DFT (PBEsol) gives the (100) surface of Fe2InSb in P21 (10.0 Å film) a net magnetic moment μ of 1.09 μ_B/atom.

PBE+D3(BJ) predicts that trigonal BiAlS$_{3}$ in No. 156 has a calculated band gap of 1.50 eV.

DFT (PBEsol) gives a (110) slab of rock-salt lithium iodide (10.5 Å film) a calculated band gap of 3.58 eV. Measurements on bulk LiI (rock salt, Fm-3m) find a band gap of 6.1 eV (mostly low-temperature values).

PET-MAD-S 1.6 (machine-learned potential) gives the (010) surface of TiNbSi4 in Amm2 (7.0 Å film) a surface energy of 2.16 J m-2.

optB88-vdW gives the (001) surface of KVSe2 in C2/c (10.4 Å film) a calculated band gap of 0.00 eV.

DFT (PBEsol) gives the (0001) surface of Mn3Fe4 in R-3m (11.2 Å film) (remark: doubtful) a mean nearest-neighbour distance of 2.292 Å, a slab thickness between the outermost nuclei of 10.21 Å and a shortest nearest-neighbor distance of 2.188 Å.

HSE06@PBE gives monoclinic GeSi$_{2}$N$_{4}$ in No. 11 a calculated minimum vertical band gap of 5.383 eV.

r2SCAN meta-GGA gives triclinic arsenic trisulfide in No. 2 a calculated band gap of 1.83 eV. In experiments on As2S3 (amorphous), the optical gap is 2.32 eV (300 K, liquid quenched).

PBE+D3 gives rhombohedral BiSbI$_{6}$ in No. 146 (remark: doubtful: it includes the strain energy of another functional's geometry) an E$_{form}$ of -0.71 eV/atom.

PBE+D3(BJ) predicts that a tellurium-for-sulfur substitution ($\mathrm{Te_{S}}$) in 1T-vanadium disulfide in No. 164 (1 in 18) has a substitution energy of 1.02 eV.

DFT (PBE) predicts that monoclinic TiGe$_{2}$O$_{6}$ in No. 5 has a conduction-band effective mass of 1.43 mₑ.

r2SCAN meta-GGA gives a (100) slab of rammelsbergite (nickel diarsenide) (11.7 Å film) (remark: doubtful: it includes the strain energy of another functional's geometry) a surface energy of 1.33 J m-2.

EAM (force field) predicts that W5Mo2 in C2/m has a Voigt–Reuss–Hill shear modulus of 147.3 GPa and a Young's modulus (Voigt–Reuss–Hill average) of 378.5 GPa.

DFT (PBE) predicts that Zn3Sn in Pmmn has a lattice parameter along the a axis of 4.263 Å, a b-axis lattice constant of 5.455 Å and a lattice parameter c of 6.516 Å.

DFT (PBE) gives cubic Li$_{8}$S$_{3}$O in No. 221 a mean atomic volume of 13.5 Å3/atom.

DFT (PBE) predicts that a nanosheet of Ge$_{4}$Se$_{3}$S has a mean nearest-neighbour distance of 2.492 Å, a z$_{max}$ − z$_{min}$ of the atomic positions of 2.594 Å, a lattice parameter along the a axis of 7.849 Å, a b-axis lattice constant of 8.535 Å, an average bond length from Se to its 3 closest atoms of 2.622 Å and an average bond length from S to its 3 closest atoms of 2.473 Å.